Calculations on MnNbAs2 (P-3m1) with PW91 yield a density of states within about 0.2 eV of the Fermi level of 0.630 states/eV per atom, a mean Fermi velocity of 2.888 10⁵ m/s, a spin polarisation near the Fermi level of -19.83 % and a largest spin moment on one atom of 2.164 μB.

With LDA, we obtain for the (100) surface plane of rutile WO2 (P4_2/mnm) (9.9 Å slab) a work function of 6.21 eV. Experimentally, WO2 (P21/c) has a work function of 4.95 eV.

With PET-OMat-S+D3(BJ) (machine-learned potential), we obtain for a neutral Te vacancy in ReSTe (I-4m2) (24-atom cell, from the pure elements) a defect formation energy of 3.31 eV.

With PBE+D3(BJ), we obtain for ordered InSe0.75S0.25 (C2/m) a hole mass (harmonic mean over directions) of 0.159 m_e.